When an anatase TiO2 supercell of 16 formula units containing 4 Sb substituted for Ti and 1 Ti vacancy (lowest arrangement found, stress-free, space group P1) is calculated with r²SCAN+rVV10 (remark: not checked against measurements), the O contribution to the valence band maximum is 0.93, the Ti contribution to the valence band maximum is 0.05, the Ti character of the CBM is 0.91 and the O character of the CBM is 0.08.
We ran B3LYP-D4/C-PCM on the second transition state in the aqueous cleavage of the Si-C bond of Si(OSiH3)(OH)2-CH3 (a cluster model of a low-k organosilicate) by water (helped by NH3) (3 further explicit waters, etchant at 1 mol/L, associative path; at this point: Si-C breaks and H transfer) and found that its length of the Si–C bond to the leaving group is 2.602 angstrom and its magnitude of the unstable-mode frequency is 820 cm-1.
When a Ga atom (bonded to 5 O; 2.45 Å from the defect) at interstitial H (charge +1; as a hydroxyl; nearest metals Ga at 2.3 Å, Ga at 2.5 Å, In at 2.8 Å, Ga at 2.8 Å and In at 3.3 Å) in amorphous In-Ga oxide (In:Ga = 1:5) is calculated with DFT (r2SCAN) (remark: such values missed their lab check; a learned potential made the glass; includes a lasting rearrangement of the glass), the NQCC C_Q for Ga-71 is 18.6 MHz and the ηQ is 0.68.
We ran r²SCAN ΔSCF on an arsenic–arsenic defect pair (AsB–AsB) in cubic boron arsenide [F-43m] (charge 0, atom: As with 5 As at 2.36 to 2.64 Å, part of the defect) (remark: such values missed their lab check; one k-point can split like atoms by about 0.3 eV) and found that its As 3d core-level binding energy shift from the defect-free crystal is -0.45 eV, its initial-state contribution to the As 3d core-level shift relative to the perfect crystal is 0.16 eV and its core-hole screening component of the arsenic 3d XPS chemical shift vs. the defect-free crystal is -0.61 eV.
When a zirconium–vacancy defect pair (ZrSi–VO) in α-quartz silica [P3221] (net spin 0 μB at charge +2 and 1 μB at charge +1, in a metastable form at charge +1) is calculated with hybrid DFT (HSE06) (remark: it has rearranged away from the named sites; one charge is never the lowest (negative U); an unsure charge correction), the transition level ε(+2/+1) measured from the VBM is 4.57 eV and the transition level ε(+2/+1) measured down from the CBM is 3.25 eV.
We ran HSE06 on r²SCAN+rVV10 geometries on antipolar orthorhombic (Pbca) HfO2 with Sn on 6.25% of the cation sites (clamped to the polar phase's (111) plane at +2% biaxial strain, in its own lowest orientation, one quasi-random Hf30Sn2O64 cell) (remark: not checked against measurements) and found that its highest occupied state relative to that of the polar Pca2_1 film (anion alignment) is -0.05 eV and its E_CBM − E_CBM(polar Pca21 film), aligned at the anions is -0.24 eV.
We ran harmonic transition-state theory on optB88-vdW//rev-vdW-DF2 on the reaction Al(C2H5)(EtCp)* → Al(EtCp)* + C2H5* on Al-terminated NiAl(100) (remark: the same calculation in rev-vdW-DF2 missed its lab check on barriers; an adsorbate's ring lies on the surface, and has nearly left its metal; the saddle is mainly another motion than the bond's breaking) and found that its log10 of the forward rate constant in s⁻¹ at 200 °C is 5.1, its log10 of the forward rate constant in s⁻¹ at 300 °C is 6.3, its log10 of the forward rate constant in s⁻¹ at 400 °C is 7.2 and its log₁₀(k_−1/s⁻¹), reverse step, per site with θ = 1 for each reacting adsorbate, T = 300 °C is 3.1.
When a substitutional niobium dopant (NbC) in carbon [Fd-3m] (charge 0, spin 1/2, about D2d symmetry, nucleus: C with 3 C at 1.49 to 1.50 Å and 1 Nb at 1.89 Å, 1.89 Å from the atom with the most spin, mean of 4 alike) is calculated with PBEsol on HSE06 geometries, the A_iso(¹³C) is -9.47 MHz, the ¹³C anisotropic hyperfine parameter b (A∥ = a + 2b) is -0.77 MHz and the spin density integrated over the atom's Voronoi cell is 0.026 electrons.
When a silicon–titanium defect pair (SiAl–TiAl) in wurtzite aluminum nitride [P63mc] (charge -1, spin 3/2, about C1 symmetry, nucleus: N with 4 Al at 1.85 to 1.91 Å, 3.51 Å from the atom with the most spin) is calculated with hybrid DFT (HSE06), the Np↑ − Np↓ in the atom's PAW sphere is 0.034 electrons.
When the reaction cyclo[CH(Si)CHCHCHCH]* → (Cp)* + Si* on Si/Ti-terminated Ti5Si3(0001) is calculated with RPBE//rev-vdW-DF2 (remark: the program warned about an electronic state), the ETS − EIS, with the adsorbed reactant as initial state is 0.03 eV.
We ran r²SCAN+rVV10 on Ta(NtBu)(NEt2)3 adsorbed on 4H-SiC(0001), with one H on each top Si atom (coverage 0.64 per nm², intact) (remark: not checked against measurements) and found that its adsorption energy (negative if bound) is -0.78 eV.
We ran r²SCAN+rVV10 on the reaction Si-N + HCl → Si-Cl + H-N of one molecule with one Si-N bond in non-crystalline SiCN hydrogenated to 21 at.% H (cell formula Si46N32C26H28) (at one 1.73 Å bond picked as typical, with the attacked Si bonded to 1 H, 2 N and 1 C, and the leaving N to 3 Si at angles of 123° and 126° to the bond) (remark: this method missed its lab check on reaction energies; the glass is a bond-switching model; other bonds change too; this glass's gap and easiest reactions may be those of defects; the molecule splits at another bond first; the attacked bond doesn't fully break) and found that its ΔrE relative to the infinitely separated molecule and glass, negative if exoergic is 2.29 eV.
When a tantalum–nitrogen defect pair (Ta_Hf–N_i) in monoclinic hafnium oxide (charge -3, spin 1/2, about C1 symmetry, nucleus: Hf with 7 O at 2.03 to 2.60 Å and 1 N at 2.23 Å, 3.42 Å from the atom with the most spin) is calculated with DD-PBE0 on HSE06 geometries, the spin density integrated over the atom's Voronoi cell is 0.020 electrons.
When Co/Si-terminated CoSi2(110) with adsorbed Co(CH2CHCH2) is calculated with optB88-vdW//rev-vdW-DF2 (remark: the same calculation in rev-vdW-DF2 missed its lab check), the formation energy with Co(s), CH4(g) and H2(g) as reference states is 1.47 eV.
We ran DFT (r2SCAN) on GaAlAs2 (P-4m2) with C on 6.25% of the Al sites (6.8×10²⁰ cm⁻³) (ordered alloy, periodic array of neutral dopants, at the undoped r2SCAN lattice, no spin-orbit coupling) (remark: not checked against measurements) and found that its M_tot per dopant is 0.79 Bohr magnetons, its local magnetization on C is 0.12 Bohr magnetons and its local magnetic moment on the neighbors of C is 0.16 Bohr magnetons.
We ran LAK on r²SCAN geometries on a Ga atom (bonded to 4 O at 1.82 to 1.88 Å) (the higher in coupling of 2 such) in amorphous Ga-Zn-O with Ga:Zn = 5:1 (defect-free, quenched sample 5) (remark: such values missed their lab check; a learned potential made the glass) and found that its NQCC C_Q for Ga-71 is 9.9 MHz.
We ran PBEsol on r²SCAN geometries on one impact of a neutral 25 eV Kr atom on pristine TiN(100) (incident along the normal, on a line that passes 1.08 Å from N at the top and 1.12 Å from Ti 0.2 Å below the top, slab at 0 K, at the moment of the greatest force on the projectile) (remark: not checked against measurements; one trajectory, not a mean) and found that its PE vs. resting slab + distant projectile is 11.16 eV.
When cleavage fracture on a (111) plane decorated with Mn_Cu substitutional defects in copper [Fm-3m] (6.03 Mn per nm² or 1 per 3 primitive cells of the plane, neutral cell, cut between atomic planes 2.06 Å apart, with Mn on the relaxed surface after cleaving) is calculated with DFT (r2SCAN), the Bader charge on Mn is 0.69 e, the nearest Mn–Cu separation is 2.546 angstrom, the height of manganese relative to the outermost substrate atom is 0.31 angstrom and the local magnetic moment on Mn is 4.00 Bohr magnetons.
We ran harmonic transition-state theory on r²SCAN+rVV10//rev-vdW-DF2 on *HCOOH → *HCOO + *H on Rh(111) predosed with fluorine to 9.9 atoms nm⁻² (1.01 nm² cell) (remark: the same calculation in rev-vdW-DF2 missed its lab check on clean surfaces' barriers; the barrier may be too high, as the path starts above the reactants' lowest state; the slab's lower magnetic state isn't used) and found that its log10 of the forward rate constant in s⁻¹ at 200 °C is -0.8, its log10 of the forward rate constant in s⁻¹ at 300 °C is 1.5, its log10 of the forward rate constant in s⁻¹ at 400 °C is 3.2 and its log₁₀(k_−1/s⁻¹), reverse step, per site with θ = 1 for each reacting adsorbate, T = 300 °C is 5.2.
We ran ωB97M-V/SMD//B3LYP-D4 on the aqueous cleavage of the Si-O bond of Si-OH at a corner of the cage Si4O6, whose other corners bear H (a cluster model of SiO2) by water (3 further explicit waters, in pure water, associative path) (remark: this method missed its lab check) and found that its relative electronic energy of intermediate 3 (adduct, separated reactants as zero) is -27.6 kJ mol⁻¹, its relative electronic energy of TS4 (Si–O bond breaking, separated reactants set to zero) is -16.7 kJ mol⁻¹ and its electronic energy change from the isolated reactants to the product complex is -37.9 kJ mol⁻¹.
We ran r²SCAN molecular dynamics on a struck S lattice atom in tungsten disulfide (2H polytype, bonded to 3 W, 150-atom cell at 0 K, at r2SCAN+rVV10's lattice, kicked about 3° off [10-10], 65° from pointing at a bonded neighbour, on a line that passes 1.4 Å from the W atom 3.7 Å ahead, one trajectory after a recoil of 24.8 eV) (remark: may be off, as a trajectory didn't conserve energy well) and found that its time of maximum potential energy is 80.9 fs, its PKA displacement at the potential energy maximum is 5.13 angstrom, its S–S distance of closest approach in the simulation cell is 1.73 angstrom, its minimum S–W distance reached in the cell is 1.97 angstrom and its W–W distance of closest approach in the simulation cell is 2.71 angstrom.
We ran hybrid DFT (HSE06) on a lanthanum–titanium defect pair (LaHf–TiHf) in hafnon (hafnium silicate) (charge +1, spin 1, about C1 symmetry, nucleus: O with 1 Si at 1.64 Å and 1 Hf at 2.07 Å, with the most spin) and found that its Np↑ − Np↓ in the atom's PAW sphere is 0.514 electrons.
When Bi migration by the vacancy mechanism in ZrSi2 [Cmcm] (on Si's site, paired with a vacancy of Si, axes c < a < b) is calculated with PBEsol on r²SCAN geometries (remark: the same calculation in r2SCAN missed its lab check), the activation energy of diffusion at a fixed vacancy concentration is 0.56 eV.
When wurtzite ZnS with Ca on 33.3% of the cation sites (stress-free, one quasi-random Zn32Ca16S48 cell) is calculated with DFT (PBEsol) (remark: not checked against measurements), the a is 4.013 angstrom and the c lattice parameter is 6.250 angstrom.
We ran hybrid DFT (HSE06) on interstitial H near the a-Al2O3/a-SiO2 interface (4.3 Å into the amorphous SiO2 from interface 2, bonded to 1 O at charge +1, bonded to 1 Si at charge -1) (remark: one site in one model; a metastable level; its rebonding leaves an atom further out short of a bond; the H stays a proton, with its electrons on the stack's own atoms; its depth differs with its charge; this method missed its lab check) and found that its (+1/0) charge transition level above the a-Al2O3 VBM is 4.67 eV, its (+1/0) charge transition level below the CBM of amorphous Al2O3 is 0.77 eV, its (+1/0) charge transition level above the a-SiO2 VBM is 5.16 eV and its (+1/0) charge transition level below the CBM of amorphous SiO2 is 2.32 eV.
When the aqueous cleavage of the Ge-O bond of Ge(GeH3)3-OGeH3 (a cluster model of germanium's native oxide) by H2O2 (keeping its O-O bond) (3 further explicit waters, etchant at 1 mol/L, direct path with no adduct) is calculated with ωB97M-V/SMD//B3LYP-D4 (remark: this method missed its lab check; the change with temperature is unreliable; rough, as its top isn't a saddle), the Gibbs energy of activation at 80 °C taken as the largest increase from the reactants or any preceding minimum is 118.4 kJ mol⁻¹ and the per-bond log10 TST rate (rate in s⁻¹) for 1 M etchant at T = 80 °C is -4.6.
We ran G0W0@ωB97X-D3(BJ)//ωB97X-D3(BJ) on gaseous Te(SH)2 (name: bis(sulfanyl)tellurium) (remark: not checked against measurements) and found that its BE of occupied level 8 (levels counted from the highest, degeneracies grouped) is 18.9 eV, its BE of occupied level 9 (levels counted from the highest, degeneracies grouped) is 22.6 eV and its BE of occupied level 10 (levels counted from the highest, degeneracies grouped) is 23.6 eV.
When a Ga atom (bonded to 3 N at 1.87 to 1.89 Å and 1 H at 1.91 Å; bonded to the added H; 3.5 Å into the Al0.25Ga0.75N from the interface at the N face (000-1) of Al0.25Ga0.75N) at interstitial H (charge +1; 5.4 Å into the Al0.25Ga0.75N from the interface at the N face (000-1) of Al0.25Ga0.75N) in a stack of Al2O3/Al0.25Ga0.75N(0001) is calculated with r²SCAN ΔSCF on HSE06 geometries (remark: atoms' shifts narrowly missed their lab check; one small model of the interface; the glass has partly ordered), the Ga 2p core-level shift relative to the mean binding energy inside defect-free Al0.25Ga0.75N is 1.37 eV.
We ran r²SCAN+rVV10 on the etch step Br(g) → Br (on its neighbour Ge), with none of the surface's bonds parted (the first reaction of Br• near the Ge-Ge back bond of (*Ge)GeBr3; once the site has reacted with 2 HBr) on Ge(100)-(2×1), with one H on each dimer atom (1.28 nm² cell) (remark: its electronic state is in doubt; the etchant has already bound at the start; the saddle may be that of another motion; without the halogen atom's spin-orbit coupling) and found that its ZPVE correction to the saddle-point energy relative to isolated reactants is 0.01 eV.
When the reaction Sn(CF3COO)3* + F* + CF3COOH(g) → Sn(CF3COO)4* + HF(g) at a top Sn atom (originally bonded to 6 F) on (001)-oriented SnF4 surface (1.65 nm² cell) is calculated with HSE06-D3(BJ)//r²SCAN+rVV10 (remark: not checked against measurements; a state may be metastable), the reaction energy of the ligand uptake step is 0.12 eV.
When arsenic substituting for oxygen (AsO) in indium gallium zinc oxide [R3m] (ordered model, (1 Ga + 3 Zn)-coordinated O site, neutral, 1 unpaired electron, 1e20 defects/cm³, 300 K, relaxation-time approximation) is calculated with PBEsol (partly with r²SCAN force constants) + T-matrix and Boltzmann transport (remark: the same calculation in r2SCAN missed its lab check; leaves out scattering by the defect's spin or reorientation; the real, disordered material conducts heat much less well), the vibrational frequency below which modes carry 50% of the phonon heat flux is 1.2 THz and the mean free path below which phonons carry 50% of the heat is 190 nm.
When a nitrogen–silicon defect pair (NO–SiLa) in hexagonal lanthanum oxide [P-3m1] (charge +3, spin 1/2, on the O site with 4 La at a mean 2.39 Å, about C1 symmetry, nucleus: N with 1 O at 1.36 Å, 1 Si at 1.82 Å and 2 La at 2.71 to 3.01 Å, part of the defect and with the most spin) is calculated with hybrid DFT (HSE06), the Np↑ − Np↓ in the atom's PAW sphere is 0.424 electrons.